Calculated properties

| Crystal | System | Functional | Remark | Result |
|---|---|---|---|---|
| transition state for S penetration into the Ir(111) surface | 1.7 S atoms/nm², between its most stable site up to 2.15 Å deep and that 2.15 to 4.3 Å deep | rev-vdW-DF2 | the saddle leads to a state with a displaced host atom | vibrational frequency of S in the fixed host (lower of two modes across the path) 291 cm⁻¹; vibrational frequency of S in the fixed host (higher of two modes across the path) 487 cm⁻¹ |
| S adsorbed on Al/Ni-terminated NiAl(110) | 1.4 S atoms/nm², most stable site | rev-vdW-DF2 | - | vibrational frequency of S in the fixed host (lowest of three modes) 125 cm⁻¹; vibrational frequency of S in the fixed host (middle of three modes) 230 cm⁻¹; vibrational frequency of S in the fixed host (highest of three modes) 273 cm⁻¹ |
| sulfur interstitial in the subsurface region of Rh(111) | 1.8 S atoms/nm², most stable site up to 2.15 Å deep | rev-vdW-DF2 | a host atom moved far off its site | vibrational frequency of S in the fixed host (lowest of three modes) 281 cm⁻¹; vibrational frequency of S in the fixed host (middle of three modes) 286 cm⁻¹; vibrational frequency of S in the fixed host (highest of three modes) 450 cm⁻¹ |
| transition state for S diffusion into Ni/Si-terminated NiSi(111) | axes b < a < c, 1.3 S atoms/nm², between its most stable site on the surface and that up to 2.15 Å deep | rev-vdW-DF2 | rough, as the saddle is mainly a motion of other atoms; the saddle leads to a state with a displaced host atom | vibrational frequency of S in the fixed host (lower of two modes across the path) 332 cm⁻¹; vibrational frequency of S in the fixed host (higher of two modes across the path) 364 cm⁻¹ |